* NiSi₂ (nickel disilicide) (Fm-3m), (311)-oriented surface, outer planes as cut: Ni/Si/Si/Ni at depths of 0.0/0.4/1.2/1.6 Å: r2SCAN+rVV10//rev-vdW-DF2 (remark: not checked against measurements) workfunction 4.5 eV; vs experiment: NiSi2 (Fm-3m): work function = 5.03 eV
* Te-substitutional Cr in freestanding ML 2H-MoTe₂: rev-vdW-DF2 equilibrium charge state at midgap 0.00 e
* zinc blende Al0.83Sc0.17N with In on 16.7% of the cation sites, stress-free, one quasi-random Al32Sc8In8N48 cell: r2SCAN+rVV10 effective coordination number around N 3.8, average bond length lav of N 1.951 Å
* reaction MoCl₅(g) + 13/8 Si₂H₆(g) → MoSi₂(s) + 5/4 SiCl₄(g) + 39/8 H₂(g), per MoCl₅ consumed: optB88-vdW//rev-vdW-DF2 (remark: this method missed its lab check, putting depositions too far uphill) reaction energy without zero-point or thermal corrections -4.64 eV, Gibbs reaction energy at 200 °C, all gases at 1 bar each -6.22 eV, Gibbs reaction energy at 300 °C, all gases at 1 bar each -6.51 eV, Gibbs reaction energy at 400 °C, all gases at 1 bar each -6.81 eV
* gaseous CoHCl3: PBE0-D3(BJ)//ωB97X-D3(BJ) (remark: spin-contaminated; a species has a lower, rearranged form) energy of the quartet relative to the doublet 25.3 kJ/mol
* the gas-phase dissociative electron attachment e⁻ + CuF(NH2) → CuF + NH2⁻: ωB97M-V//ωB97X-D3(BJ) (remark: not checked against measurements; the double hybrid and the other functionals disagree) 0 K thermochemical threshold energy 1.91 eV
* TiCuGe (Pnma), crystal structure from r2SCAN, cell edges b, a, c in order of increasing length: HSE06 + Boltzmann transport with a constant mean free path (remark: the same calculation in r2SCAN missed its lab check) ordinary low-field Hall coefficient RH for B ∥ a at 295 K (negative for electrons) 0.028 ×10⁻¹⁰ m³/C, ordinary RH (B ∥ b, B → 0, 295 K) 5.07 ×10⁻¹⁰ m³/C, normal Hall coefficient at 295 K in a weak magnetic field parallel to c (negative for n-type conduction) 2.37 ×10⁻¹⁰ m³/C, ordinary Hall coefficient R0 in the weak-field limit at 295 K, averaged over directions (negative for electron-like carriers) 2.49 ×10⁻¹⁰ m³/C
* RuAl (ruthenium aluminide) (Pm-3m), shear displacement by [001] across the (100) plane: LDA on r2SCAN geometries (remark: not checked against measurements) γus (normal relaxation only) 2047 mJ/m²
* CaCu₄In (F-43m): RPBE (remark: not checked against measurements) electron-phonon coupling parameter 0.383, transport lambda from the Eliashberg transport spectral function, 2∫α²_trF(ω)/ω dω 0.376, logarithmically averaged phonon energy ħω_log 12.8 meV
* amorphous Ga-Zn oxide (Ga:Zn = 1:1), O atom (bonded to 2 Ga and 1 Zn; 3.21 Å from the defect) at interstitial H (charge +1; as a hydroxyl; nearest metals Ga at 2.4 Å, Ga at 2.4 Å, Ga at 2.9 Å, Ga at 3.1 Å and Ga at 3.7 Å): LAK on r2SCAN geometries (remark: such values missed their lab check; a learned potential made the glass) electric quadrupole coupling constant C_Q of the O-17 nucleus 5.76 MHz
* clean Cu(111), reaction [CH3O3S]* + HfCl4 → Cl* + [CH3O3S]HfCl3* at a full inhibitor layer of methanesulfonic acid (bound by MeSO3H → CH3SO3* + ½ H2; 5.4 per nm²), 1.48 nm² supercell, gas pressure 10 Pa: transition-state theory on optB88-vdW//r2SCAN+rVV10 (remark: not checked against measurements; the reference layer relaxed to a lower form; with estimated vibrations) log10 of the rate constant from the adsorbed state in s⁻¹ at 250 °C -0.1
* SiMe3(OEt) adsorbed on dried amorphous SiO2, with strained, exposed Si and 1.4 free OH per nm², coverage 0.69 per nm², intact: r2SCAN+rVV10 (remark: one small patch, and a learned potential made the glass; the surface is metastable, as it has a lower form) E_def(surface) 1.14 eV, distortion energy of the adsorbate, E_dist,ads 0.29 eV, interaction energy (E_int) of the distorted fragments, adsorbate and surface -3.01 eV, nonlocal dispersion component of E_ads -0.48 eV
* NiSi (nickel monosilicide) (Pnma), interstitial P, most stable site, P takes a site of Ni and pushes that atom out, P next to 3 Ni and 4 Si, host Ni displaced off the lattice sites: r2SCAN net Bader charge of phosphorus -1.30 e, P Bader volume 16.7 Å3
* H interstitial defect in amorphous InGaZnO₄, realization no. 6 of the 168-atom cell, electron chemical potential at the CBM, atomic reference ½H₂: HSE06 (relaxed in HSE06) (remark: a learned potential made the glass; not checked against measurements) min. E_f over sites (charge state +1) -1.01 eV, ΔEf(q = -1) at the lowest-energy site, with q = -1 limited to the hydride 0.84 eV, formation energy of the charge -1 defect at its most stable site as an OH group with two electrons trapped alongside 0.52 eV
* gas-phase dissociative ionization e⁻ + ZrCl4(NMe3) → ZrCl4⁺ + NMe3 + 2 e⁻: PBE0-D3(BJ)//ωB97X-D3(BJ) (remark: not checked against measurements) 0 K thermochemical threshold energy 12.10 eV
* 4H-silicon carbide, O–F complex (Oᵢ–Fᵢ), 4H polytype, charge +1, Cs symmetry, atom: the defect's O, with 1 C and 2 Si as neighbours: r2SCAN maximum eigenvalue of the atom's 3×3 on-site Hessian block (all other atoms frozen) 50.4 eV/Å², intermediate principal value of the onsite force-constant tensor Φii (all other atoms clamped) 21.6 eV/Å², minimum principal value of the onsite force-constant tensor Φii (all other atoms clamped) 6.11 eV/Å²
* Hf-alloyed anatase TiO₂ with 3 Hf on the Ti sublattice per 8 formula units, P2, one SQS, σij = 0: DD-PBE0 on r2SCAN+rVV10 geometries (remark: not checked against measurements) theoretical bandgap 3.9 eV
* clean Rh(111), F atom (bonded to Mo; F-Mo 1.87 Å) of intact adsorbed MoF6, 1.01 nm⁻² coverage: PBEsol ΔSCF on r2SCAN+rVV10 geometries (remark: its lab check passed, but had no case like this; a charge-transfer final state, so the main line may lie higher) F 1s BE (vs. EF, one-point calibration to experiment) 682.96 eV
* vanadium on W's site in free-standing monolayer 2H-WS₂: r2SCAN+rVV10 (remark: a lower bound, as the guest's own compounds aren't counted; not checked against measurements) formation energy of the neutral defect under W-rich conditions, with μ_V referenced to bcc V -0.05 eV, formation energy of the neutral defect under S-rich conditions, with μ_V referenced to bcc V -2.60 eV
* cyclo[CH(SiCl3)CHCHCHCH] adsorbed on Si-terminated C49-TiSi2(021) (axes a < c < b): optB88-vdW//rev-vdW-DF2 (remark: the same calculation in rev-vdW-DF2 missed its lab check) chemisorption or physisorption energy (negative if bound) -1.26 eV, E_f (vs. HCl(g), SiH₄(g), CH₄(g), H₂(g)) 2.06 eV
* surface dissociation step CH₃NCH₂* + * → CH₃NCH* + H* on Co/Si-terminated CoSi(100): r2SCAN+rVV10//rev-vdW-DF2 (remark: the same calculation in rev-vdW-DF2 missed its lab check; the slab's lower magnetic state isn't used) forward barrier Ea,fwd, referenced to the adsorbed reactant 0.63 eV, TS energy vs. gas-phase reactant -1.49 eV
* bare TiN(100) slab, reaction Mo(NtBu)2(NMe2)2 → Mo(NtBu)2(NMe2)* + NMe2* (Mo(NtBu)2(NMe2)2 = bis(tert-butylimido)bis(dimethylamido)molybdenum) at a full inhibitor layer of 3-hexyne (bound by hexyne → C6H9* + ½ H2; 2.8 per nm²), 1.78 nm² supercell, gas pressure 10 Pa: transition-state theory on optB88-vdW//r2SCAN+rVV10 (remark: not checked against measurements; a product has no bond to the surface, and might desorb; an unconfirmed saddle; its electronic state is in doubt; other bonds change too; the inhibitors move aside, over an unknown barrier; with estimated vibrations) log10(k_rev/s⁻¹) at 250 °C 0.4
* Pt (Fm-3m): PBEsol cohesive energy per atom 6.41 eV per atom; vs experiment: cohesive energy = 564 kJ/mol (fcc, 0 K)
* a free-standing (110) film of 4 cation layers cut from polar orthorhombic (Pca21) Hf0.5Zr0.5O2, polar axis c, Hf and Zr in alternate planes, bare: one-shot HSE06 on r2SCAN+rVV10 orbitals and geometries (remark: not checked against measurements) surface energy γ (mean of both faces) 1.5 J m-2, relative energy ΔE referenced to monoclinic P21/c bulk 936.0 meV per cation, parent-crystal ΔE vs. bulk monoclinic (P21/c) 66.7 meV per cation
* the reaction Ir(CH3C(O)CC(CH3)O)(acac)* → Ir(acac)* + CH3C(O)CC(CH3)O* on Ir(111), acac: acetylacetonate: harmonic transition-state theory on rev-vdW-DF2 (remark: this method missed its lab check on barriers) log10 of the forward rate coefficient in s⁻¹ at 200 °C 4.0, log10 of the forward rate coefficient in s⁻¹ at 300 °C 5.8, log10 of the forward rate coefficient in s⁻¹ at 400 °C 7.1, log10 kb (s⁻¹ per site, unit coverages) at 300 °C 6.4
* diamond cubic silicon, Pt–B complex (Pt_Si–B_Si), charge -1, atom: Si with 1 B at 2.01 Å and 3 Si at 2.35 to 2.38 Å, 2.0 Å from the defect: HSE06 ΔSCF on r2SCAN geometries (remark: such values missed their lab check; one k-point can split like atoms by about 0.3 eV; the frozen core may make Si's shifts 10 to 20% too large) Si 2p XPS chemical shift relative to the defect-free host -0.54 eV
* tetragonal (P42/nmc) ZrO2 with La on 12.5% of the cation sites and compensating vacancies on 3.12% of the O sites, clamped to the polar phase's (001) plane at +2% biaxial strain, in its own lowest orientation, one quasi-random Zr28La4O62 cell: PBEsol (remark: not checked against measurements; the tetragonal cell is distorted, and is tetragonal only on average) shortest pseudocubic lattice parameter 5.091 Å, bpc (apc ≤ bpc ≤ cpc) 5.230 Å, maximum pseudocubic lattice parameter 5.362 Å
* gas-phase reaction Fe(CO)4 → Fe(CO)3 + CO: CCSD(T)//PBE0-D3(BJ) (remark: a ground state's spin is unsure; a large T1 diagnostic) bond strength as the dissociation enthalpy at T = 298 K 157.9 kJ/mol
* bare W(110), reaction Hf(MeCp)2Me(OMe) → C14H19HfO* + H* (by C-H scission; Hf(MeCp)2Me(OMe) = methoxo(methyl)bis(methylcyclopentadienyl)hafnium) at a full inhibitor layer of acetic acid (bound by AcOH → C2H3O2* + ½ H2; 7.4 per nm²), less one molecule per cell,, 1.48 nm² cell: r2SCAN+rVV10 (remark: not checked against measurements; a product has no bond to the surface, and might desorb) ΔE_rxn (separated reactants → adsorbed products) 0.69 eV
* Ruddlesden-Popper Sr2TiO4, (001) film at 0% biaxial strain, space group I4/mmm, the ideal Ruddlesden-Popper cell's axes a ≤ b, single domain at 0 K and fixed strain: LDA (remark: the same calculation in r2SCAN+rVV10 missed its lab check) Tr(ε_static)/3 51.1, static out-of-plane permittivity 18.5, εs along a 67.3, b-axis static dielectric constant 67.3, static dielectric constant along c 18.5
* the CsCl-type RhAl(110) / 8 F atoms per nm² / CsCl-type RhAl(110) junction, listed from the bottom up, close-packed rows parallel: r2SCAN (remark: this method missed its lab check; an idealized interface; the parted faces rebuild; a lower structure may exist) lowest work of separation over all cuts 1.60 J m-2
* gas-phase ion-pair formation e⁻ + PhNO2 → C6H4NO2⁺ (SMILES O=[N+]([O-])c1[c]cccc1) (rearranged) + H⁻ + e⁻, parent molecule: nitrobenzene: CCSD(T)//ωB97X-D3(BJ) (remark: not checked against measurements) 0 K thermochemical threshold energy 11.81 eV